Computed values

compound; theory; remark; BDE(0 K) [eV]
gas-phase dissociation TiEtCl2 → TiCl2 + C2H5; PBE0-D3(BJ)//ωB97X-D3(BJ); not checked against measurements; 2.32